Simulation summary

At the rev-vdW-DF2 level, solid Ti(C5Me5)2(NH2) (crystal of discrete molecules packed in P21/c, 4 f.u. in the primitive cell) shows a ⟨Ti–N⟩ of 1.961 angstrom, a ⟨Ti–C⟩ of 2.390 angstrom, a shortest C···H contact between neighbouring molecules of 2.68 angstrom, a smallest intermolecular H–H separation of 2.24 angstrom and a shortest N···H contact between neighbouring molecules of 2.84 angstrom.